Calculated properties

Co2Hf3Si3 (Cmcm, orthorhombic), +2% equibiaxial strain in (001) by PBE -> distance from silicon to the furthest atom in its first coordination sphere 3.092 Å, strain along the (001) plane normal -1.176 %
GeO4Si (P21, monoclinic), -1.5% equibiaxial strain in (001) by PBE -> distance from silicon to the furthest atom in its first coordination sphere 1.639 Å, strain along the (001) plane normal 0.682 %
C2GeSi5 (Pmm2, orthorhombic) by PBE -> distance from silicon to the furthest atom in its first coordination sphere 2.315 Å
CSi11 (Pm, monoclinic), +0.5% equibiaxial strain in (001) by r2SCAN -> distance from silicon to the furthest atom in its first coordination sphere 2.459 Å, strain along the (001) plane normal -0.177 %